Computed values

Crystal	Method	Remark	Fe-Cl bond distance, center to ligand [Å]	Intrinsic atomic orbital (IAO) charge of the central Fe atom [e]	q<sub>Bader</sub>(Fe), central atom [e]
gaseous FeCl	PBE0-D3(BJ)	a ground state's spin is unsure	2.105	0.57	0.61